Task: estimate the PBEsol on HSE06 geometries result for a pair made of Si-site Al and the C self-interstitial (Al_Si–C_i) in 4H-SiC (4H polytype, charge 0, spin 1/2, on the quasi-cubic site of Si, about Cs symmetry, nucleus: C with 4 Si at 1.88 to 1.91 Å, 2.72 Å from the atom with the most spin, mean of 2 alike).
Answer: isotropic HFCC for ¹³C 46.0 MHz, b(¹³C) (where A∥ = a + 2b) 3.92 MHz and net unpaired spin inside the atomic Voronoi polyhedron 0.043 electrons

Task: estimate the HSE06 result for Mg on a lattice site (Mg_C) in diamond (C) (charge +1, spin 3/2, about Td symmetry, nucleus: C with 4 C at 1.54 to 1.55 Å, 2.54 Å from the atom with the most spin, mean of 12 alike).
Answer: isotropic HFCC for ¹³C 2.33 MHz, b(¹³C) (where A∥ = a + 2b) -0.39 MHz, net unpaired spin inside the atomic Voronoi polyhedron 0.011 electrons, atomic s spin population ρs (PAW sphere) 0.001 electrons and p-projected spin magnetization within the atom's PAW sphere 0.008 electrons